DFT results

CaHgTi2O6 (space group Ama2) / r2SCANh / calculated direct band gap 3.36 eV / theoretical density 6.41 g/cm³
NaAgZn4Sc2O8 (space group R-3m) / HSE06 / calculated direct band gap 3.27 eV
RbK2CoV2O8 (space group C2/m) / HSE06 / calculated direct band gap 2.63 eV / calculated band gap including spin-orbit coupling 2.58 eV
ZnBe3Se4 (space group P-43m) / HSE06 / calculated direct band gap 3.56 eV / calculated band gap including spin-orbit coupling 3.41 eV / theoretical density 4.58 g/cm³ / energy above the lowest-energy combination of other phases 31 meV/atom
Cs4BiZnInTe3 (space group Pma2) / HSE06 / calculated direct band gap 1.67 eV / calculated band gap including spin-orbit coupling 1.42 eV / theoretical density 4.67 g/cm³ / energy above the lowest-energy combination of other phases 15 meV/atom
MnCrNbO6 (space group P312) / HSE06 / calculated direct band gap 2.66 eV
Cu2BeO2 (space group I4/mmm) / r2SCAN / calculated direct band gap 1.77 eV
ZrTiRu2Rh2Al2 (space group P-4m2) / HSE06 / calculated direct band gap 0.36 eV / theoretical density 8.64 g/cm³ / energy above the lowest-energy combination of other phases 11 meV/atom